Within r2SCAN, a neutral missing Ga atom (4-fold site) in hexagonal Ba₅Ga₅Si (No. 187) (supercell size: 33 atoms, reference: pure elements) is found to have a ΔE_f of 1.58 eV.
Within LDA, monoclinic Ag₃FSSe₂Te (No. 8) (remark: doubtful: it includes the strain energy of another functional's geometry) is found to have a mixing energy relative to Ag₃TeS₃F and Ag₃TeSe₃F in the R3m structure of -1.706 meV atom⁻¹.
Within PBEsol, Co substituting for Ni in Zr2PdNiCu2In2 (P-4m2) (1 in 4) is found to have an a of 4.482 Å, a length of lattice vector c of 6.420 Å, an average nearest-neighbor distance at the 8-coordinate dopant site of 2.721 Å and a change in average atomic volume of -0.025 %.
Within r²SCAN+rVV10, a sheet of rhombohedral Ge₂MgO₆Sn (No. 146) (2 layers thick) is found to have a cleavage energy E_cl of 0.16 J m-2.
The neutral S self-interstitial in rhombohedral C₃NS₃Sc₈ (No. 166) (supercell size: 30 atoms, reference: pure elements) was studied in SevenNet-0 (machine-learned potential), where its ΔE_f equals -4.05 eV.
Within PBEsol+DMFT, tetragonal CrPt₆Sb (No. 123) is found to have a maximum PM-phase persistent d-shell moment of 3.955 μB and a maximum equal-time d-shell moment of 4.103 μB.
Rh substituting for Zr in 1T-ZrTe2 (P-3m1) (1 in 9) was studied in HSE06+D3(BJ) (remark: doubtful: it includes the strain energy of another functional's geometry), where its substitution energy equals 2.20 eV.
A (11-20) slab of trigonal InSb₂Zn₂ (No. 164) (t_film = 8.6 Å) was studied in r2SCAN, where its near-Fermi-level density of states (DOS, window half-width ≈ 0.2 eV) equals 0.349 states/eV per atom.
Within r2SCAN, a neutral missing F atom (site 1 of 3) in monoclinic AlF₆Na₃ (supercell size: 40 atoms, reference: pure elements) is found to have a ΔE_f of 7.09 eV.
Within r2SCAN, a (11-20) slab of rhombohedral Ba₂GePd (No. 160) (t_film = 4.5 Å) is found to have a surface energy γ of 0.57 J m-2.
A (11-20) slab of rhombohedral Br₂CaHg (No. 166) (t_film = 10.4 Å) was studied in HISS, where its ionization potential equals 5.83 eV.
Within r2SCAN, Pb2Sn4Zn2SeS7 (P1) (remark: doubtful: it includes the strain energy of another functional's geometry) is found to have a heat of formation of -0.59 eV/atom.
LiCu2TaS4 (P-42m) was studied in r2SCAN (remark: doubtful), where its harmonic average of the effective mass of holes over crystal directions equals 0.985 m_e.
Within r2SCAN, a neutral Al-on-Fe antisite defect in cubic AlFe₄W (No. 216) (24-atom simulation cell) is found to have an avg. 1NN radial relaxation around the defect (+ outward, − inward) of 0.019 Å and a largest displacement of a host atom of 0.041 Å.
Within PBEsol, a (001) slab of orthorhombic AsMgPd₂ (No. 63) (t_film = 14.4 Å) is found to have a vacuum work function of 4.21 eV.
Within HSE06, a (100) slab of tetragonal Pb₃SeTe₂ (No. 129) (t_film = 11.3 Å) (remark: doubtful) is found to have a surface energy γ of 0.27 J m-2.